As measured, unstrained BaSi2 (Pnma) has a band gap of 1.3 eV. When BaSi2 in P6/mmm (-2% biaxial strain in the (11-20) plane) is calculated with rSCAN, the theoretical E_gap is 0.0 eV.